* AsAl3N3Sb in #8: optB88-vdW density of states within about 0.2 eV of the Fermi level 0.053 states/eV per atom
* Be4Hg3S3Te4 in #160: r2SCAN meta-GGA volume 24.0 Å³/atom
* Cu3Au-type Cu3Pt: EAM (force field) (remark: without LO-TO splitting) top optical phonon 272 cm-1
* beta-tetrathiafulvalene (C6H4S4), pressure: 1.5 GPa: HSE06+D3(BJ) calculated smallest direct gap 2.457 eV, hole mass (harmonic mean over directions) 1.880 m_e
* GaIn5P5As in #156: PET-OMAD-S (machine-learned potential) volume 25.0 Å³/atom
* Cd-Ni-Al compound CdNi2Al in #123: r2SCAN meta-GGA calculated band gap 0.00 eV
* C6H14Cl4CoN2 in #14: B1WC calculated band gap 3.84 eV
* gallium selenide GaSe in #139: r2SCAN-L energy of formation -0.41 eV/atom; vs experimental value: GaSe (phase not stated): formation enthalpy -161.2 kJ/mol
* Mg-Pt-Ni-In compound MgPtNiIn in #216, uniaxial ε_[111] = +2%, ε⊥ = 0: r2SCAN meta-GGA mean distance to the nearest neighbour 2.731 Å, shortest distance from Mg to its first shell of neighbours 2.729 Å, longest distance from Mg to its first shell of neighbours 2.801 Å
* ordered Ta0.125Nb0.875 in #139: GFN1-xTB (tight binding) (remark: without LO-TO splitting) top optical phonon 167 cm-1
* Y4In3BN8 in #156, pressure: 2.5 GPa: DFT (PBEsol) (remark: doubtful: the gap is so narrow that the bands may be inverted) hole mass (harmonic mean over directions) 4.284 m_e
* Ti-Co-Al compound Ti5Co4Al in #123, -2% equibiaxial strain in (110): PBEsol+DMFT largest lasting moment of a d shell in the paramagnet 0.409 μB, largest instantaneous moment of a d shell 1.658 μB, mass enhancement of the quasiparticles 1.487